| compound | space group | case | method | result |
|---|---|---|---|---|
| orthorhombic TiHfW2N4 | #25 | - | rSCAN | magnetic moment 0.0 μB/atom |
| orthorhombic ordered InAs0.5Sb0.5 | #25 | - | PET-OMAD-S (machine-learned potential) | ΔEf -0.1 eV atom⁻¹ |
| orthorhombic RaMg2S2O | #71 | - | r2SCAN | mass density 4.684 g cm⁻³; mean nearest-neighbour (NN) spacing 2.349 angstrom; unit-cell edge length a 4.331 angstrom; b lattice parameter 5.090 angstrom; c lattice constant 11.41 angstrom; average nearest-neighbor distance at the 2-coordinate O site 1.910 angstrom |
| PdSe2F | C2221 | +3% uniaxial strain along [100] | r2SCAN+rVV10 | DOS near EF (about ±0.2 eV) 0.483 states/eV per atom; strain energy 1.991 meV/atom; axial stress under uniaxial loading (tensile positive) 1.165 GPa |